Calculated properties

monoclinic Sr₂Pd₃ZnAlGa₃ in Cm; r²SCAN; average distance from Ga to its 4 nearest neighbors: 2.565 Å; average distance from Al to its 4 nearest neighbors: 2.545 Å
monoclinic Y₆C₂N in C2/m, neutral C-on-N antisite (CN), 36-atom cell; optPBE-vdW; density of states N(E) averaged over approximately EF ± 0.4 eV: 0.800 states/eV per atom
monoclinic Mg₃Lu₂ScN₃O₃ in C2/m; r²SCAN; harmonic mean of the directional hole effective masses: 0.312 m_0; Hill shear modulus: 137.1 GPa; E_VRH: 326.3 GPa; energy relative to the composition-weighted average of MgScNO and MgLuNO in their P4/mmm forms: 7.571 meV per atom; isotropic Poisson ratio (VRH): 0.191; longitudinal acoustic velocity (polycrystalline average): 7.287 km s⁻¹
V5Se4 in I4/m, La substituting for V (12-fold site), 1 in 15; r²SCAN; density of states N(E) averaged over approximately EF ± 0.4 eV: 0.822 states/eV per atom